stannite Cu2ZnGeS4, tellurium incorporated on the zinc sublattice (TeZn), 1 in 5 / r²SCAN+rVV10 / computed largest Eg near the Fermi energy: 0.829 eV / computed gap between the highest occupied and lowest unoccupied levels: 0.829 eV [measured: undoped Cu2ZnGeS4 (stannite, I-42m): band gap 2.25 eV (300 K, direct)]
RuCo5Cu2 in P-6m2 / HSE06 hybrid DFT / DOS within ~0.4 eV of EF: 0.454 states/eV per atom / spin polarization ratio near the Fermi energy: -42.33 % / largest atomic spin magnetic moment: 2.080 Bohr magnetons